r2SCAN predicts that FrBi4F13 (I-4) has an energy above hull of 15 meV/atom, a density of 7.47 g/cm³ and a formation energy with spin-orbit coupling of -2.520 eV/atom.